Computed values

Crystal, System, Theory, Remark, pre-exponential factor including the ZPE term at 25 °C (log10 of the value in s⁻¹), log10 of the rate constant in s⁻¹ from the pre-reaction complex at 400 °C, pre-exponential factor including the ZPE term at 400 °C (log10 of the value in s⁻¹), log10 of the rate constant in s⁻¹ from the pre-reaction complex at 900 °C, pre-exponential factor including the ZPE term at 900 °C (log10 of the value in s⁻¹)
organosilicate glass (SiCOH) with CH3/Si = 2/3 (Si27C18O45H54 model), "reaction Si-O + H2S → Si-SH + H-O of one molecule with one Si-O bond, cleavage of one 1.64 Å bond chosen for a low-lying product, between an attacked Si bonded to 3 O and 1 C and a leaving O bridging 2 Si at an angle of 134°", transition-state theory on r²SCAN+rVV10, "not checked against measurements; the glass is a bond-switching model; rough, as the saddle's unstable mode wasn't resolved; no tunnelling or back reaction", 11.4, -4.0, 11.1, 2.4, 11.0